Calculated properties

With HSE06 on r2SCAN geometries, we obtain for a Ga atom (bonded to 4 O at 1.81 to 1.85 Å) in underdense amorphous InGaZnO₄ of density 5.24 g/cm³ (defect-free, quenched sample 1) (remark: such values missed their lab check; a learned potential made the glass) a quadrupole coupling C_Q of ⁷¹Ga of 13.8 MHz.